Calculated properties

Compound & Space group & Theory & Result & observed \\
\hline
Pb3O4 & P42/mbc & GW (G0W0 from r2SCAN) & theoretical least direct gap 2.59 eV; quasiparticle weight at valence top 0.76; quasiparticle weight at conduction bottom 0.79; theoretical band gap with spin-orbit coupling 2.47 eV; theoretical least direct gap with spin-orbit coupling 2.53 eV & band gap 2.25 eV (red lead) \\
C7H8AuBrN2 & P-1, No. 2 & HSE06 & theoretical least direct gap 4.26 eV; theoretical band gap with spin-orbit coupling 4.03 eV; theoretical least direct gap with spin-orbit coupling 4.10 eV & - \\